DFT results

1. NbWNi$_{2}$Rh$_{2}$ [No. 44]: DFT (r2SCAN) density of states within about 0.2 eV of the Fermi energy 1.153 states/eV per atom
2. Ba$_{2}$Pd$_{4}$AuP$_{3}$ [No. 115]: optPBE-vdW density of states within about 0.2 eV of the Fermi energy 0.532 states/eV per atom
3. MnPd$_{3}$Ni$_{12}$ [No. 123]: DFT-PBEsol density 9.853 g/cm3, mean nearest-neighbour (NN) spacing 2.505 Å, lattice constant a 3.568 Å, unit-cell edge length c 14.28 Å, avg. NN distance at the Pd site (12 neighbors) 2.534 Å
4. ordered Cu$_{2}$GeSe$_{1.5}$S$_{1.5}$ [No. 6]: OFR2 density of states within about 0.4 eV of the Fermi energy 0.627 states/eV per atom
5. AgGaTe2 [Ima2]: DFT (r2SCAN) relative energy E$_{rel}$ (reference: P$\bar{4}$m2 ordering) 39.68 meV/atom
6. BaNa$_{2}$GeSSe$_{3}$ [No. 8], -1% biaxial strain parallel to (001): hybrid DFT (HSE06) computed minimum direct energy gap 2.823 eV, directionally averaged hole effective mass (harmonic mean) 0.973 m_e, strain energy 0.885 meV/atom, direction-averaged in-plane stress σ$_{ip}$ (positive for tension) -0.534 GPa
7. MnCoZn4 [Immm], on the lattice of MnRuZn4: hybrid DFT (HSE06) magnetic moment per atom 0.97 Bohr magnetons per atom
8. MoRhCu$_{4}$ [No. 216]: DFT (r2SCAN) density 10.13 g/cm3, mean nearest-neighbour (NN) spacing 2.493 Å, lattice constant a 6.672 Å, avg. NN distance at the Mo site (16 neighbors) 2.797 Å
9. ordered SrHf$_{0.5}$Zr$_{0.5}$P$_{2}$ [No. 65], P2/m configuration, 62% heteroatomic pairs: DFT-PBEsol density of states within about 0.4 eV of the Fermi energy 0.255 states/eV per atom, energy relative to the P2/m ordering with 46% unlike pairs 297.3 meV/atom
10. MnAuF$_{6}$ [No. 148]: TM density of states within about 0.2 eV of the Fermi energy 0.512 states/eV per atom, electron spin polarization in an energy window around E$_{F}$ 99.98 %, highest spin moment of any atom 2.752 Bohr magnetons
11. UCuSn [No. 194], +1% biaxial strain parallel to (0001): DFT-PBEsol computed band-gap energy 0.00 eV; vs lab value: unstrained UCuSn (CaIn2 type, P63/mmc): band gap = 0 eV (a metal, no gap)
12. La$_{2}$CoNiCu$_{2}$Si$_{4}$ [No. 99], +1.5% biaxial strain parallel to (110): DFT (r2SCAN) (remark: doubtful) density of states within about 0.2 eV of the Fermi energy 0.502 states/eV per atom
13. MnFe$_{6}$ [No. 12], uniaxial [010] strain of +3%, laterally clamped: hybrid DFT (HSE06) (remark: not the ground state; doubtful: it relaxed to a cell whose proportions differ from the given one's by over 8%) magnetic moment per atom 3.17 Bohr magnetons per atom
14. Ge7Si [P-4m2]: DFT-PBEsol computed minimum direct energy gap 0.319 eV
15. Cd$_{3}$Hg$_{2}$ZnTe$_{6}$ [No. 156], +0.8% biaxial strain parallel to (0001): DFT (r2SCAN) computed band-gap energy 0.35 eV
16. MnB2 [P6/mmm]: vdW-DF2 density of states within about 0.4 eV of the Fermi energy 0.241 states/eV per atom, highest spin moment of any atom 2.318 Bohr magnetons; vs lab value: ordered moment = 2.6 μB (for Mn, 77 K)